AlN(0001) with θ(NH2) = 0.75 and θ(NH3) = 0.25 per top-layer Al atom, reaction N-H* + HfI4 → N-HfI3* + HI, in-plane cell area 1.00 nm², pressure of the gas 10 Pa by transition-state theory on HSE06-D3(BJ)//r2SCAN+rVV10 (remark: r2SCAN+rVV10 missed its lab check on sticking probabilities; the adsorbed by-product has given its proton to another atom; the polar slab has an unscreened field) → log10 of the back-reaction rate constant in s⁻¹ at 250 °C 9.9
amorphous Al2O3 with 7.2 OH per nm², reaction O-H* + Hf(OtBu)4 → O-Hf(OtBu)3* + tBuOH (Hf(OtBu)4 = tetrakis(tert-butoxo)hafnium), 2.22 nm² cell, gas at 10 Pa by transition-state theory on r2SCAN+rVV10 (remark: this method missed its lab check on sticking probabilities; an approximate top, which may be no true saddle; one patch of a glass that a learned potential made; other bonds change too; the slab has a lower form) → log10 of the back-reaction rate constant in s⁻¹ at 250 °C 10.3, log10 of the reaction probability at 250 °C 0.0
F-terminated amorphous HfO2 (6.7 F nm⁻²), reaction F* + aniline → NHPh* + HF, in-plane cell area 1.19 nm², pressure of the gas 10 Pa by transition-state theory on ωB97M-V//r2SCAN+rVV10 (remark: r2SCAN+rVV10 missed its lab check on sticking probabilities; one patch of a glass that a learned potential made; the slab has a lower form) → log10 of the back-reaction rate constant in s⁻¹ at 250 °C 6.5, log10 of the reaction probability at 250 °C -10.7
bare TiN(100) slab, reaction [C2H3O2]* + MoO2Cl2 → Cl* + [C2H3O2]MoO2Cl* at a full inhibitor layer of acetic acid (bound by AcOH → C2H3O2* + ½ H2; 5.6 per nm²), in-plane cell area 1.78 nm², pressure of the gas 10 Pa by transition-state theory on rev-vdW-DF2//r2SCAN+rVV10 (remark: not checked against measurements; from a constrained structure, not a true saddle; in the adsorbed product the ligand only bridges to the surface; with estimated vibrations) → log10 of the back-reaction rate constant in s⁻¹ at 400 °C 10.1
amorphous TiO2 surface with 4.1 OH groups per nm² after bis(ethylcyclopentadienyl)ruthenium reacts with O-H* to form O-Ru(EtCp)* and release ethylcyclopentadiene, reaction Ru(EtCp)* + H2 → RuH(EtCp)* + H* (with that H on an atom that held the fragment), in-plane cell area 1.46 nm², pressure of the gas 10 Pa by transition-state theory on HSE06-D3(BJ)//r2SCAN+rVV10 (remark: not checked against measurements; one patch of a glass that a learned potential made) → log10 of the back-reaction rate constant in s⁻¹ at 250 °C 4.4
OH-terminated a-MoO3 (4.1 OH/nm²) as a model for molybdenum native oxide, reaction [C4H9O3P]H* + HfCl4 → [C4H9O3P]HfCl3* + HCl at a full inhibitor layer of butylphosphonic acid (bound by BuPO3H2 + OH* → PC4H10O3* + H2O; 3.4 per nm²), in-plane cell area 1.46 nm², pressure of the gas 10 Pa by transition-state theory on r2SCAN+rVV10 (remark: not checked against measurements; a chelated product may be lower; from a constrained structure, not a true saddle; one patch of a glass that a learned potential made; with estimated vibrations) → log10 of the back-reaction rate constant in s⁻¹ at 250 °C 10.4
amorphous SiO2 with 4.1 OH per 100 Å² of surface, reaction O-H* + Hf(MeCp)2Me2 → O-Hf(MeCp)2Me* + CH4 (Hf(MeCp)2Me2 = dimethylbis(methylcyclopentadienyl)hafnium) at a full inhibitor layer of (dimethylamino)trimethylsilane (bound by SiMe3(NMe2) + H* → SiC3H9* + C2H7N; 2.8 per nm²), in-plane cell area 1.45 nm², pressure of the gas 10 Pa by transition-state theory on optB88-vdW//r2SCAN+rVV10 (remark: not checked against measurements; a spectator ligand has slipped on or left its metal; from a constrained structure, not a true saddle; one patch of a glass that a learned potential made; the slab has a lower form; with estimated vibrations) → log10 of the back-reaction rate constant in s⁻¹ at 250 °C 2.6
wurtzite CoO(0001) with 5.7 bridging OH per nm² (a model of cobalt's native oxide), reaction MoCl5 → MoCl4* + Cl* at a full inhibitor layer of aniline (bound by aniline + OH* → C6H6N* + H2O; 3.6 per nm²), 1.40 nm² cell, gas at 10 Pa by transition-state theory on r2SCAN+rVV10 (remark: not checked against measurements; from a constrained structure, not a true saddle; its electronic state is in doubt; other bonds change too; the rate leaves out the wait in a deeper state, so may be far too fast; the top may be a constrained point on the way into the layer; with estimated vibrations) → log10 of the back-reaction rate constant in s⁻¹ at 400 °C 1.7
amorphous Si3N4 with surface densities of 4.3 NH2 and 4.3 NH per nm², reaction B2H6 → B2H6* (in which its B-H bond parts), in-plane cell area 1.16 nm², pressure of the gas 10 Pa by transition-state theory on r2SCAN+rVV10 (remark: this method missed its lab check on sticking probabilities; its edge-sharing tetrahedra may be unusually reactive; one patch of a glass that a learned potential made; other bonds change too; the slab has a lower form) → log10 of the back-reaction rate constant in s⁻¹ at 250 °C 7.0
clean C54-TiSi2(001), reaction Hf(NMe2)4 → C8H23HfN4* + H* (by C-H scission; Hf(NMe2)4 = tetrakis(dimethylamido)hafnium) at a full inhibitor layer of butanethiol (bound by BuSH → C4H9S* + H*; 5.1 per nm²), in-plane cell area 1.57 nm², pressure of the gas 10 Pa by transition-state theory on optB88-vdW//r2SCAN+rVV10 (remark: not checked against measurements; a higher saddle may lie on the way; a product has no bond to the surface, and might desorb; an unconfirmed saddle; the slab has a lower form; with estimated vibrations) → log10 of the back-reaction rate constant in s⁻¹ at 250 °C -1.4
clean W(110), reaction Hf(NEtMe)4 → C12H31HfN4* + H* (by C-H scission; Hf(NEtMe)4 = tetrakis(ethylmethylamido)hafnium) at a full inhibitor layer of trimethoxy(propyl)silane (bound by Si(nPr)(OMe)3 → SiC5H13O2* + CH2O* + ½ H2; 2.0 per nm²), in-plane cell area 1.48 nm², pressure of the gas 10 Pa by transition-state theory on r2SCAN+rVV10 (remark: not checked against measurements; a product has no bond to the surface, and might desorb; an unconfirmed saddle; the inhibitors move aside, over an unknown barrier; with estimated vibrations) → log10 of the back-reaction rate constant in s⁻¹ at 250 °C 6.6
bare Mo(110), reaction MoO2Br2 → MoO2Br* + Br* at a full inhibitor layer of bis(dimethylamino)dimethylsilane (bound by SiMe2(NMe2)2 → SiC6H17N2* + ½ H2; 2.0 per nm²), 1.54 nm² cell, gas at 10 Pa by transition-state theory on r2SCAN+rVV10 (remark: not checked against measurements; from a constrained structure, not a true saddle; the inhibitors move aside, over an unknown barrier; the rate leaves out the wait in a deeper state, so may be far too fast; the top may be a constrained point on the way into the layer; with estimated vibrations) → log10 of the back-reaction rate constant in s⁻¹ at 400 °C -12.7, log10 of the reaction probability at 400 °C 0.0
clean Cu(111), reaction HfCp(NMe2)3 → C11H22HfN3* + H* (by C-H scission; HfCp(NMe2)3 = (cyclopentadienyl)tris(dimethylamido)hafnium) at a full inhibitor layer of 2,2,6,6-tetramethyl-3,5-heptanedione (enol) (bound by Hthd → C11H19O2* + ½ H2; 1.3 per nm²), less one molecule per cell,, in-plane cell area 1.48 nm², pressure of the gas 10 Pa by transition-state theory on optB88-vdW//r2SCAN+rVV10 (remark: not checked against measurements; a product has no bond to the surface, and might desorb; the inhibitors move aside, over an unknown barrier; with estimated vibrations) → log10 of the back-reaction rate constant in s⁻¹ at 250 °C 10.7
hydroxylated m-ZrO2(-111) surface (4.5 bridging OH/nm²), reaction MoCl5 → MoCl4* + Cl* at a full inhibitor layer of bis(dimethylamino)dimethylsilane (bound by SiMe2(NMe2)2 + H* → SiC4H12N* + C2H7N; 2.3 per nm²), less one molecule per cell,, in-plane cell area 1.33 nm², pressure of the gas 10 Pa by transition-state theory on optB88-vdW//r2SCAN+rVV10 (remark: not checked against measurements; from a constrained structure, not a true saddle; in the adsorbed product the ligand only bridges to the surface; other bonds change too; with estimated vibrations) → log10 of the back-reaction rate constant in s⁻¹ at 400 °C 8.4
clean Ru(0001), reaction HfCp(NMe2)3 → C11H22HfN3* + H* (by C-H scission; HfCp(NMe2)3 = (cyclopentadienyl)tris(dimethylamido)hafnium) at a full inhibitor layer of N,N-dimethylaniline (bound by PhNMe2 → C8H10N* + ½ H2; 1.9 per nm²), in-plane cell area 1.57 nm², pressure of the gas 10 Pa by transition-state theory on rev-vdW-DF2//r2SCAN+rVV10 (remark: not checked against measurements; a product has no bond to the surface, and might desorb; with estimated vibrations) → log10 of the back-reaction rate constant in s⁻¹ at 250 °C 8.0
bare Pt(111), reaction RuCp2 → C10H9Ru* + H* (by C-H scission; RuCp2 = bis(cyclopentadienyl)ruthenium), 1.07 nm² cell, gas at 10 Pa by transition-state theory on r2SCAN+rVV10 (remark: this method missed its lab check on sticking probabilities; a higher saddle may lie on the way; its electronic state is in doubt; with estimated vibrations) → log10 of the back-reaction rate constant in s⁻¹ at 250 °C 8.0, log10 of the reaction probability at 250 °C 0.0
clean Co(0001), reaction Ru(tmm)(CO)3 → C7H5O3Ru* + H* (by C-H scission; Ru(tmm)(CO)3 = tricarbonyl(trimethylenemethane)ruthenium) at a full inhibitor layer of (dimethylamino)trimethylsilane (bound by SiMe3(NMe2) → SiC5H14N* + ½ H2; 2.0 per nm²), less one molecule per cell,, in-plane cell area 1.47 nm², pressure of the gas 10 Pa by transition-state theory on r2SCAN+rVV10 (remark: not checked against measurements; an unconfirmed saddle; no path to this product was searched; with estimated vibrations) → log10 of the back-reaction rate constant in s⁻¹ at 250 °C 8.7
hydrogen-terminated 4H-SiC(0001) surface with one H bonded to each topmost Si, reaction Si-H* + Ru(EtCp)2 → Si-Ru(EtCp)* + EtCpH (Ru(EtCp)2 = bis(ethylcyclopentadienyl)ruthenium), in-plane cell area 0.98 nm², pressure of the gas 10 Pa by transition-state theory on r2SCAN+rVV10 (remark: this method missed its lab check on sticking probabilities; a lower path may exist; on the hexagonally stacked one of this polytype's two terraces; the saddle covers only part of the step; the saddle may be that of another motion) → log10 of the back-reaction rate constant in s⁻¹ at 250 °C 12.6, log10 of the reaction probability at 250 °C -31.9
amorphous Si2N2O with 1.7 NH2, 3.4 OH and 3.4 NH per nm², reaction O-H* + HfCl4 → O-HfCl3* + HCl, 1.18 nm² cell, gas at 10 Pa by transition-state theory on r2SCAN+rVV10 (remark: this method missed its lab check on sticking probabilities; its edge-sharing tetrahedra may be unusually reactive; one patch of a glass that a learned potential made; the adsorbed by-product has given its proton to another atom; the saddle may be that of another motion; the slab has a lower form) → log10 of the back-reaction rate constant in s⁻¹ at 250 °C 10.9
model native oxide of Cu: Cu2O(100), bridging OH coverage 5.6 per nm², reaction C4H10O3P* + H2 → BuPO3H2 + H* at a full inhibitor layer of butylphosphonic acid (bound by BuPO3H2 + OH* → PC4H10O3* + H2O; 5.6 per nm²), in-plane cell area 1.43 nm², pressure of the gas 10 Pa by transition-state theory on rev-vdW-DF2//r2SCAN+rVV10 (remark: r2SCAN+rVV10 missed its lab check on layers' densities and losses; a higher saddle may lie on the way; a lower path may exist) → log10 of the back-reaction rate constant in s⁻¹ at 250 °C 4.5, log10 of the reaction probability at 250 °C -16.6
hydroxyl-covered wurtzite ZnO(0001) (bridging OH coverage 5.6 nm⁻²), reaction Hf(NMe2)4 → Hf(NMe2)3* + NMe2* (with further changes of bonds; Hf(NMe2)4 = tetrakis(dimethylamido)hafnium), in-plane cell area 1.08 nm², pressure of the gas 10 Pa by transition-state theory on HSE06-D3(BJ)//r2SCAN+rVV10 (remark: r2SCAN+rVV10 missed its lab check on sticking probabilities; crowded by its periodic images; other bonds change too; the polar slab has an unscreened field; the saddle may be that of another motion; with estimated vibrations) → log10 of the back-reaction rate constant in s⁻¹ at 250 °C 1.6
amorphous InGaZnO4 with 6.9 OH per 100 Å² of surface, reaction O-H* + Ru(EtCp)2 → O-Ru(EtCp)* + EtCpH (Ru(EtCp)2 = bis(ethylcyclopentadienyl)ruthenium), in-plane cell area 1.16 nm², pressure of the gas 10 Pa by transition-state theory on r2SCAN+rVV10 (remark: this method missed its lab check on sticking probabilities; one patch of a glass that a learned potential made; the slab has a lower form) → log10 of the back-reaction rate constant in s⁻¹ at 250 °C 7.0, log10 of the reaction probability at 250 °C -15.3